| crystal | symmetry | case | theory | remark | result |
|---|---|---|---|---|---|
| monoclinic hafnium oxide | P2$_{1}$/c | (Zr$_{\mathrm{Hf}}$–W$_{\mathrm{Hf}}$) defect complex, charge +2, atom: W with 7 O at 1.87 to 2.19 Å, part of the defect | PBEsol ΔSCF on r2SCAN geometries | such values missed their lab check, which had only other elements | core-level W 4f binding-energy shift (relative to W on Hf's site at charge +2) -0.02 eV |
| orthorhombic Hf$_{0.5}$Zr$_{0.5}$O$_{2}$ sandwiched between W(001) electrodes with 6.0 additional O atoms/nm² | - | W atom (bonded to 12 W at 2.61 to 3.30 Å; 3.4 Å from the defect's centre; 1.5 Å into the electrode from the electrode's outer plane that the polarization points towards) at Al on W's site (0.6 Å outside the electrode's outer plane that the polarization points towards) in a stack | r2SCAN ΔSCF | atoms' shifts narrowly missed their lab check; one small model of the interface; the stack has a lower, rebuilt form | core-level W 4f binding-energy shift (relative to the same atom without the defect) 0.08 eV |